Simulation summary

| Compound | Space group | Case | Method | Remark | Result |
|---|---|---|---|---|---|
| Y2SiGeO7 | No. 78 | - | PBEsol | - | transverse acoustic velocity vT in polycrystalline form 3.589 km s⁻¹; θD^el 515.2 K |
| bixbyite In2O3 | Ia-3 | Lu substituting for In (site 1 of 2), 1 in 16 | HSE06 | doubtful: it includes the strain energy of another functional's geometry | substitution energy E_sub -4.8 eV |
| (101) InAu2Mg3 surface | No. 123 | 12.5 Å film | HSE06 | - | theoretical energy band gap 0.0 eV |
| Nb2NiS4Se2 | No. 12 | - | rVV10 | - | enthalpy of formation -0.8 eV atom⁻¹ |
| (110) SnIrMnTi surface | No. 216 | 4.4 Å film | HSE06 | doubtful | net magnetic moment μ 0.8 μB per atom |
| CsCl-type PdMn | - | Nb substitutional on Pd, 1 in 16 | AM05 | - | N(E) within ~0.4 eV of EF 0.713 states/eV per atom; DOS spin polarization near EF 0.43 %; net magnetic moment of the simulation cell (spin only) 1.713 μB; maximum site-projected spin moment 3.843 μB |
| (100) AlZn2Cu surface | No. 59 | 8.6 Å film | r2SCAN+rVV10 | - | surface energy γ 0.8 J m-2 |
| Nb2Ti2BaO6 | No. 123 | neutral O vacancy defect (3-fold site), 33-atom cell, from the pure elements | r2SCAN+D3(BJ) | - | energy of formation 6.1 eV |
| (10-11) Pt3Ru2 surface | No. 166 | 9.4 Å film | r2SCAN+SOC | - | N(E) within ~0.2 eV of EF 1.220 states/eV per atom |
| (11-20) Zn2LaSrSi2 surface | No. 164 | 6.3 Å film | r2SCAN | - | N(E) within ~0.2 eV of EF 0.485 states/eV per atom |
| PtK2I3Br | No. 38 | - | PBEsol | - | bulk modulus 10 GPa |
| Mg2SiO4 | P-3m1 | Nb substituting for Si, 1 in 6 | r2SCAN | doubtful | maximum site-projected spin moment 0.495 μB |